Compound  Case  Method  Remark  Core-level Hf 4f7/2 binding-energy shift (relative to the substrate's own line) [eV]  Initial-state part of the Hf 4f7/2 shift (relative to the substrate's own line) [eV]  Final-state (screening) part of the Hf 4f7/2 shift (relative to the substrate's own line) [eV]
fluorinated monoclinic HfO2(-111), with 18.3 F per nm²  surface Hf atom (bonded to 4 F and 4 O; 2.2 Å below the adsorbate-free surface's top heavy atom; one of 2 alike) beside intact adsorbed pyridine, coverage 0.76 per nm²  r²SCAN ΔSCF on r²SCAN+rVV10 geometries  its lab check passed, but had no case like this; the surface is metastable, as it has a lower form; a bond of the surface opens; less sure for a transition metal in a compound  0.92  0.59  0.33